DFT results

## LuCuPbSe₃ in Cmcm, orthorhombic
WC results
formation energy: -1.00 eV/atom